HSE06 on r²SCAN geometries gives an In atom (bonded to 5 O at 2.06 to 2.29 Å) in amorphous In-Ga-Zn oxide (In:Ga:Zn = 3:1:1) (defect-free, quenched sample 6) (remark: such values missed their lab check, which had only other elements; a learned potential made the glass) a QCC C_Q for In-115 of 173 MHz.
LAK on r²SCAN geometries predicts that an In atom (bonded to 5 O and 1 H; to 6 O without the defect; 2.02 Å from the defect) at an O vacancy with one H 3.6 Å away (charge -1; as H on metal; the missing O was bonded to 2 In and 1 Ga; the metals nearest to the vacant site are Zn at 1.5 Å, In at 1.9 Å, Zn at 2.1 Å, Zn at 2.6 Å and Ga at 3.0 Å) in amorphous InGaZnO4 (cooled at 270 K/ps) (remark: such values missed their lab check, which had only other elements; a learned potential made the glass; metals trap two of the electrons, and in HSE06 such forms are almost never as stable as charge +1; includes a lasting rearrangement of the glass) has a QCC C_Q for In-115 of 189 MHz.
DFT (r2SCAN) predicts that an In atom (bonded to 7 O at 2.07 to 2.44 Å) in amorphous multicomponent oxide with In, Ga and Zn cations in a mole ratio of 2:1:1 (defect-free, quenched sample 8) (remark: such values missed their lab check, which had only other elements; a learned potential made the glass; the sign means little, as η is near 1) has a QCC C_Q for In-115 of -255 MHz and an electric-field-gradient (EFG) asymmetry η of 0.96.
LAK on r²SCAN geometries predicts that an In atom (bonded to 5 O; 3.58 Å from the defect) at an O vacancy (charge 0; the missing O was bonded to 2 Ga; nearest metals Ga at 1.6 Å, Ga at 1.7 Å, Ga at 2.6 Å, In at 3.3 Å and In at 3.5 Å) in amorphous In-Ga oxide (In:Ga = 1:2) (remark: such values missed their lab check, which had only other elements; a learned potential made the glass) has a QCC C_Q for In-115 of -195 MHz.
LAK on r²SCAN geometries gives an In atom (bonded to 5 O; to 6 O without the defect; 2.62 Å from the defect) at an O vacancy (charge 0; the missing O was bonded to 1 In and 2 Ga; nearest metals Ga at 1.7 Å, Ga at 1.8 Å, In at 2.6 Å, In at 3.2 Å and Zn at 3.5 Å) in amorphous multicomponent oxide with In, Ga and Zn cations in a mole ratio of 2:3:1 (remark: such values missed their lab check, which had only other elements; a learned potential made the glass) a QCC C_Q for In-115 of 337 MHz.
DFT (r2SCAN) predicts that an In atom (bonded to 6 O at 2.07 to 2.38 Å) in amorphous multicomponent oxide with In, Ga and Zn cations in a mole ratio of 1:2:1 (defect-free, quenched sample 5) (remark: such values missed their lab check, which had only other elements; a learned potential made the glass) has a QCC C_Q for In-115 of 255 MHz and an electric-field-gradient (EFG) asymmetry η of 0.74.
LAK on r²SCAN geometries gives an In atom (neighbours O at 2.14, 2.14, 2.15, 2.17, 2.21 and 2.44 Å; nearest metal Ga at 3.18 Å; 2.62 Å from the defect) at interstitial H (charge +1; as a hydroxyl; nearest metals In at 2.5 Å, In at 2.6 Å, In at 2.8 Å, Ga at 2.8 Å and In at 3.1 Å) in a-InGaO (In:Ga = 2:1) (remark: such values missed their lab check, which had only other elements; a learned potential made the glass) a QCC C_Q for In-115 of 131 MHz and an electric-field-gradient (EFG) asymmetry η of 0.35.
HSE06 on r²SCAN geometries predicts that an In atom (bonded to 6 O at 2.10 to 2.22 Å) in amorphous In-Ga-Zn oxide (In:Ga:Zn = 3:2:1) (defect-free, quenched sample 7) (remark: such values missed their lab check, which had only other elements; a learned potential made the glass; the sign means little, as η is near 1) has a QCC C_Q for In-115 of -134 MHz.
HSE06 on r²SCAN geometries predicts that an In atom (with a share of the trapped electrons; neighbours O at 2.10, 2.25, 2.25, 2.44 and 2.44 Å; nearest metal In at 2.78 Å; 3.85 Å from the defect) at interstitial H (charge -1; as a hydroxyl; nearest metals In at 2.7 Å, In at 2.7 Å, In at 2.9 Å, In at 3.3 Å and In at 3.3 Å) in a-InZnO (In:Zn = 5:1) (remark: such values missed their lab check, which had only other elements; a learned potential made the glass; metals trap two of the electrons, and in HSE06 such forms are almost never as stable as charge +1; includes a lasting rearrangement of the glass) has a QCC C_Q for In-115 of -286 MHz and an electric-field-gradient (EFG) asymmetry η of 0.47.
HSE06 on r²SCAN geometries gives an In atom (bonded to 6 O; 3.16 Å from the defect) at interstitial H (charge -1; as a hydroxyl; nearest metals Ga at 2.3 Å, Ga at 2.5 Å, In at 2.5 Å, In at 3.2 Å and In at 3.2 Å) in a-InGaO (In:Ga = 1:1) (remark: such values missed their lab check, which had only other elements; a learned potential made the glass; metals trap two of the electrons, and in HSE06 such forms are almost never as stable as charge +1; includes a lasting rearrangement of the glass) a QCC C_Q for In-115 of -252 MHz.
DFT (r2SCAN) predicts that an In atom (bonded to 5 O; 3.46 Å from the defect) at an O vacancy holding one H (charge +1; as H on metal; the missing O was bonded to 4 In; nearest metals In at 2.2 Å, In at 2.4 Å, In at 2.6 Å, In at 2.7 Å and Ga at 2.9 Å) in a-InGaO (In:Ga = 3:1) (remark: such values missed their lab check, which had only other elements; a learned potential made the glass) has a QCC C_Q for In-115 of -133 MHz and an electric-field-gradient (EFG) asymmetry η of 0.15.
DFT (r2SCAN) gives an In atom (neighbours O at 2.08, 2.10, 2.18 and 2.20 Å; H at 1.76 Å; nearest metal Ga at 2.98 Å; 1.76 Å from the defect) at interstitial H (charge -1; as H on metal; nearest metals In at 1.8 Å, Ga at 2.5 Å, Ga at 2.7 Å, Ga at 2.9 Å and Ga at 3.0 Å) in a-InGaO (In:Ga = 1:5) (remark: such values missed their lab check, which had only other elements; a learned potential made the glass; usually not the lowest form at this charge; the sign means little, as η is near 1) a QCC C_Q for In-115 of 411 MHz and an electric-field-gradient (EFG) asymmetry η of 0.96.
DFT (r2SCAN) gives an In atom (bonded to 5 O; 3.24 Å from the defect) at an O vacancy (charge +2; the missing O was bonded to 2 In and 1 Ga; nearest metals In at 2.5 Å, Ga at 2.6 Å, In at 2.6 Å, In at 3.2 Å and In at 3.5 Å) in amorphous In-Ga-Zn oxide (In:Ga:Zn = 4:1:1) (remark: such values missed their lab check, which had only other elements; a learned potential made the glass) a QCC C_Q for In-115 of -191 MHz and an electric-field-gradient (EFG) asymmetry η of 0.54.
LAK on r²SCAN geometries predicts that an In atom (bonded to 6 O; 3.64 Å from the defect) at an O vacancy holding two H (charge +2; as one H on metal and a hydroxyl; the missing O was bonded to 3 In; nearest metals In at 2.2 Å, In at 2.3 Å, In at 2.4 Å, In at 3.2 Å and In at 3.2 Å) in In2O3 in the amorphous state (remark: such values missed their lab check, which had only other elements; a learned potential made the glass) has a QCC C_Q for In-115 of -203 MHz.
HSE06 on r²SCAN geometries predicts that an In atom (bonded to 6 O; 3.95 Å from the defect) at interstitial H (charge -1; as a hydroxyl; nearest metals In at 2.6 Å, Zn at 2.6 Å, In at 2.6 Å, In at 2.9 Å and Zn at 2.9 Å) in amorphous In-Zn oxide (In:Zn = 1:1) (remark: such values missed their lab check, which had only other elements; a learned potential made the glass; metals trap two of the electrons, and in HSE06 such forms are almost never as stable as charge +1; includes a lasting rearrangement of the glass) has a QCC C_Q for In-115 of 323 MHz.
HSE06 on r²SCAN geometries gives an In atom (bonded to 5 O; 2.93 Å from the defect) at interstitial H (charge +1; as a hydroxyl; nearest metals Zn at 2.4 Å, Zn at 2.5 Å, Zn at 2.5 Å, In at 2.6 Å and Zn at 2.6 Å) in a-InZnO (In:Zn = 1:2) (remark: such values missed their lab check, which had only other elements; a learned potential made the glass) a QCC C_Q for In-115 of 259 MHz.
HSE06 on r²SCAN geometries gives an In atom (bonded to 5 O and 1 H; to 6 O without the defect; 2.19 Å from the defect) at an O vacancy holding one H (charge -1; as H on metal; the missing O was bonded to 2 In, 1 Ga and 1 Zn; nearest metals In at 2.0 Å, In at 2.2 Å, Zn at 2.5 Å, Ga at 3.0 Å and Zn at 3.1 Å) in amorphous multicomponent oxide with In, Ga and Zn cations in a mole ratio of 2:1:3 (remark: such values missed their lab check, which had only other elements; a learned potential made the glass; metals trap two of the electrons, and in HSE06 such forms are almost never as stable as charge +1) a QCC C_Q for In-115 of 225 MHz.
HSE06 on r²SCAN geometries predicts that an In atom (bonded to 5 O at 2.10 to 2.19 Å) in a-InZnO (In:Zn = 2:1) (defect-free, quenched sample 3) (remark: such values missed their lab check, which had only other elements; a learned potential made the glass) has a QCC C_Q for In-115 of -211 MHz.
LAK on r²SCAN geometries gives an In atom (bonded to 5 O; 3.01 Å from the defect) at an O vacancy (charge 0; the missing O was bonded to 3 In and 1 Zn; nearest metals In at 2.0 Å, Zn at 2.4 Å, In at 2.5 Å, In at 2.5 Å and In at 3.0 Å) in amorphous In-Ga-Zn oxide (In:Ga:Zn = 1:3:6) (remark: such values missed their lab check, which had only other elements; a learned potential made the glass; it may ionize in a larger cell) a QCC C_Q for In-115 of -180 MHz.
DFT (r2SCAN) gives an In atom (bonded to 6 O at 2.05 to 2.42 Å) in amorphous multicomponent oxide with In, Ga and Zn cations in a mole ratio of 2:1:2 (defect-free, quenched sample 7) (remark: such values missed their lab check, which had only other elements; a learned potential made the glass) a QCC C_Q for In-115 of -162 MHz and an electric-field-gradient (EFG) asymmetry η of 0.26.
HSE06 on r²SCAN geometries predicts that an In atom (bonded to 6 O; 3.91 Å from the defect) at interstitial H (charge +1; as a hydroxyl; nearest metals Zn at 2.5 Å, In at 2.7 Å, In at 2.8 Å, In at 2.8 Å and In at 3.4 Å) in amorphous In-Ga-Zn oxide (In:Ga:Zn = 10:1:1) (remark: such values missed their lab check, which had only other elements; a learned potential made the glass) has a QCC C_Q for In-115 of -180 MHz.
HSE06 on r²SCAN geometries predicts that an In atom (bonded to 5 O at 2.06 to 2.26 Å) in amorphous multicomponent oxide with In, Ga and Zn cations in a mole ratio of 1:4:1 (defect-free, quenched sample 5) (remark: such values missed their lab check, which had only other elements; a learned potential made the glass) has a QCC C_Q for In-115 of 337 MHz.
LAK on r²SCAN geometries gives an In atom (bonded to 5 O; 3.75 Å from the defect) at an O vacancy (charge 0; the missing O was bonded to 4 Zn; nearest metals Zn at 1.6 Å, Zn at 1.7 Å, Zn at 1.8 Å, Zn at 2.0 Å and Zn at 3.4 Å) in amorphous In-Zn oxide (In:Zn = 1:5) (remark: such values missed their lab check, which had only other elements; a learned potential made the glass) a QCC C_Q for In-115 of 235 MHz.
DFT (r2SCAN) gives an In atom (bonded to 5 O; to 6 O without the defect; 3.01 Å from the defect) at an O vacancy holding one H (charge +1; as H on metal; the missing O was bonded to 2 In and 2 Zn; nearest metals In at 1.9 Å, Zn at 2.0 Å, Zn at 2.2 Å, In at 3.0 Å and Ga at 3.0 Å) in amorphous multicomponent oxide with In, Ga and Zn cations in a mole ratio of 1:1:4 (remark: such values missed their lab check, which had only other elements; a learned potential made the glass) a QCC C_Q for In-115 of 214 MHz and an electric-field-gradient (EFG) asymmetry η of 0.62.